Calculated properties

## polar orthorhombic Hf₀.₅Zr₀.₅O₂ with Ce substituting for 12.5% of the cations, (111) film at 0% biaxial strain, one quasi-random Hf14Zr14Ce4O64 cell, lowest unconstrained path found for polarization reversal in 32 formula units
r2SCAN results
remark: not checked against measurements
energy barrier for polarization reversal: 38.3 meV per formula unit

## polar Pca2₁ HfO₂ with cation-site La and anion-site H fractions of 3.12% and 1.56% respectively, stress-free, one quasi-random Hf31LaO63H cell, uniform polarization reversal with oxygen crossing the cation planes, through Pbcm
PBEsol results
remark: not checked against measurements
energy barrier for polarization reversal: 166.3 meV per formula unit
energy difference between the reversed and initial states at fixed dopant positions: -0.1 meV per formula unit
ferroelectric polarization Ps along c, half of the total reversal 2P_s: 67.2 μC/cm2

## wurtzite AlN with 8.33% Mg and 8.33% Zr on the cation sublattice, (0001) film at -2% biaxial strain, one quasi-random Al40Mg4Zr4N48 cell, uniform polarization reversal through the layered hexagonal structure
PBEsol results
remark: not checked against measurements
energy barrier for polarization reversal: 436.2 meV per formula unit
energy difference between the reversed and initial states at fixed dopant positions: 5.9 meV per formula unit
ferroelectric polarization Ps along c, half of the total reversal 2P_s: 133.9 μC/cm2

## polar orthorhombic (Pca21) ZrO2 with Sr on 6.25% of the cation sites and Ta on 12.5% of the cation sites, stress-free, one quasi-random Zr26Ta4Sr2O64 cell, uniform polarization reversal with the polar and spacer layers swapping roles
HSE06 on r²SCAN+rVV10 geometries results
remark: not checked against measurements; the band's highest image may be no saddle; may be too low, as this method's own top may lie elsewhere; another path to the same state is lower
energy barrier for polarization reversal: 14.1 meV per formula unit

## wurtzite GaN with Zn on 8.33% of the cation sites and Hf on 8.33% of the cation sites, (0001) film at -2% biaxial strain, one quasi-random Ga40Zn4Hf4N48 cell, lowest unconstrained path found for polarization reversal in 48 formula units
LDA results
remark: not checked against measurements
energy barrier for polarization reversal: 117.0 meV per formula unit

## wurtzite GaN with 4.17% Sr and 4.17% Zr on the cation sublattice, stress-free, one quasi-random Ga44Sr2Zr2N48 cell, lowest unconstrained path found for polarization reversal in 48 formula units
LDA results
remark: not checked against measurements
energy barrier for polarization reversal: 103.5 meV per formula unit

## polar orthorhombic (space group No. 29) HfO₂ with Sr on 3.12% of cation sites, compensating V_O on 1.56% and uncompensated V_O on 1.56% of O sites, stress-free, one quasi-random Hf31SrO62 cell, lowest unconstrained path found for polarization reversal in 32 formula units
r2SCAN results
remark: not checked against measurements; may be too high; a path that begins at a vacancy wasn't tried
energy barrier for polarization reversal: 59.0 meV per formula unit

## HfO₂ (polar orthorhombic, No. 29) doped with Si and Ti on 3.12% and 3.12% of the cation sites respectively, stress-free, one quasi-random Hf30SiTiO64 cell, uniform polarization reversal through the tetragonal structure
HSE06 on r²SCAN+rVV10 geometries results
remark: not checked against measurements; the tetragonal structure is distorted
energy barrier for polarization reversal: 43.2 meV per formula unit

## wz-Zn₀.₆₇Mg₀.₃₃O with a cation-site Sr concentration of 4.17%, stress-free, one quasi-random Zn30Mg16Sr2O48 cell, lowest unconstrained path found for polarization reversal in 48 formula units
PBEsol results
remark: not checked against measurements
energy barrier for polarization reversal: 49.3 meV per formula unit

## wurtzite AlN with 16.7% Be and 16.7% Si on the cation sublattice, stress-free, one quasi-random Al32Be8Si8N48 cell, lowest unconstrained path found for polarization reversal in 48 formula units
PBEsol results
remark: not checked against measurements
energy barrier for polarization reversal: 78.7 meV per formula unit

## wurtzite AlN with 4.17% In and 4.17% Y on the cation sublattice, stress-free, one quasi-random Al44In2Y2N48 cell, uniform polarization reversal through the layered hexagonal structure
HSE06 on r²SCAN+rVV10 geometries results
remark: not checked against measurements
energy barrier for polarization reversal: 237.6 meV per formula unit

## wurtzite ZnO with Cd on 25% of the cation sites, (0001) film at -3% biaxial strain, one quasi-random Zn36Cd12O48 cell, uniform polarization reversal through the layered hexagonal structure
HSE06 on r²SCAN+rVV10 geometries results
remark: not checked against measurements
energy barrier for polarization reversal: 355.8 meV per formula unit